Simulation summary

r2SCAN meta-GGA run on titanium disilicide in Fddd, no. 70, migration of the Nb interstitial, c > b > a finished: Bader charge of Nb (in the lowest state) = 0.72 e, magnetic moment of Nb (in the lowest state) = 0.0 μB, relaxation volume (in the lowest state) = 25.1 Å³, shortest Nb-Ti distance (in the lowest state) = 2.55 Å, shortest Nb-Si distance (in the lowest state) = 2.55 Å